crystal, space group, case, theory, remark, result, observed
trigonal Zn4SSeTe2, "P3m1, trigonal", "neutral Vac(Zn) (next to 3 S and 1 Te), 32-atom cell", DFT-r2SCAN, -, average displacement of first-nearest-neighbor atoms away from the defect site -0.018 Å; maximum host-atom displacement 0.241 Å, -
CuAu-ordered AlInAs2, "P-4m2, tetragonal", "neutral As(Al), under +2% of biaxial strain in the (001) plane, 32-atom cell, from the pure elements", PBE+D3, doubtful: it includes the strain energy of another functional's geometry, E_form 1.83 eV, -
tetragonal In2Ni, "I4/mcm, tetragonal", "(101) facet, 10.3 Å film", DFT-PBEsol, doubtful, mean density of states in a window of roughly ±0.2 eV centred on E_F 0.569 states/eV per atom, -
cubic B4PN3, "Pm-3m, cubic", -, MACE-MPA-0 (machine-learned potential), -, E_f 1.15 eV per atom, -
Sr4Al3InSn4, P3m1, -, PET-MAD-S 1.6 (machine-learned potential), -, bulk modulus B_0 40 GPa, -
hexagonal VWN2, "P63/mmc, hexagonal", "neutral Va(N), 32-atom cell, from the pure elements", DFT-PBE, -, E_form 2.46 eV, -
B1 aluminum nitride, -, "Se(N), 1 in 16", PBE+D4, doubtful: it includes the strain energy of another functional's geometry, energy of substitution 8.99 eV, -
alpha-manganese telluride, "P63/mmc, hexagonal", "(11-20) facet, 8.4 Å film", SevenNet-l3i5 (machine-learned potential), not the ground state, surface energy 0.47 J/m^2, -
trigonal ZnHgSSe, "P3m1, trigonal", "neutral Vac(S) (site 2 of 4), 48-atom cell, from the pure elements", MACE-MPA-0 (machine-learned potential), -, E_form 1.20 eV, -
orthorhombic CuSrBaO3, "Pmmn, orthorhombic", -, DFT-r2SCAN, doubtful, net magnetic moment μ 0.04 μB/atom, -
rhombohedral AlAuLi2As2, "R3m, rhombohedral", "neutral Au(Al), 24-atom cell", DFT-PBEsol, -, mean density of states in a window of roughly ±0.4 eV centred on E_F 0.180 states/eV per atom, -
2H-gallium phosphide, -, -, PET-OMat-S (machine-learned potential), -, E_f -0.42 eV per atom, "GaP (sphalerite, F-43m): formation enthalpy = -24.4 kcal/mol (298 K, dissociation pressure)"
cubic In4CdZnO8, "F-43m, cubic", -, PBE+D3(BJ), -, E_f -1.47 eV per atom, -
hexagonal NbTaHf2N4, "P-6m2, hexagonal", "Na(Hf), 1 in 8", DFT-r2SCAN, -, "unit-cell parameter a 3.038 Å; unit-cell parameter c 11.02 Å; doped-site bond distance d_avg, averaged over the 6 nearest neighbours 2.301 Å; per-atom volume change ΔV/V_0 -0.340 %", -
orthorhombic TiO2 (titanium dioxide), "Pnma, orthorhombic", "(001) facet, 13.5 Å film", MACE-MPA-0+D3(BJ) (machine-learned potential), doubtful, surface energy 0.96 J/m^2, "TiO2 (rutile, P42/mnm): mean surface energy = 2.2 J/m² (anhydrous surface)"
rhombohedral BiAlO3, R3c, "Hg substituting for Al, 1 in 8", r2SCAN+rVV10, -, total spin moment per cell 1 Bohr magnetons; max. atomic spin moment m_s 0.187 Bohr magnetons, -
HfSSe, P2/m, "Zr substituting for Hf (next to 4 S and 2 Se), under -3% of biaxial strain in the (100) plane ({0001} on the underlying hexagonal axes), 1 in 8", PBE+D3(BJ), -, energy of substitution 0.10 eV, -
chromium gallium carbide MAX phase, "P63/mmc, hexagonal", "(10-10) facet, 4.9 Å film", DFT-PBEsol, -, mean distance to the closest neighbouring atom 2.103 Å; slab thickness d between the centres of the outermost atoms 6.668 Å; minimum nearest-neighbour distance 1.933 Å, -
tetragonal Ni2WTi, "P4/mmm, tetragonal", "(110) facet, 3.7 Å film", DFT-PBE, -, mean density of states in a window of roughly ±0.2 eV centred on E_F 1.120 states/eV per atom; max. atomic spin moment m_s 0.001 Bohr magnetons, -
monoclinic Sb4S3Te3, "C2/m, monoclinic", "(010) facet, 4.1 Å film", PW91, -, electron affinity χ 3.38 eV, -
monoclinic Sn5S7Se3, "Cm, monoclinic", -, optB88-vdW, doubtful, directional harmonic mean hole mass ⟨1/m_h*⟩⁻¹ 0.874 m0, -
KO4Br, I41/a, "(001) surface, 13.0 Å film", RPBE, -, computed minimum direct band gap 3.217 eV, -
rhombohedral InAgSTe, "R3m, rhombohedral", "(11-20) facet, 4.0 Å film", DFT-PBE, -, IP 5.79 eV, -
AsP, R3m, "(11-20) surface, 21.8 Å film", DFT-PBEsol, -, electron affinity χ 4.76 eV, -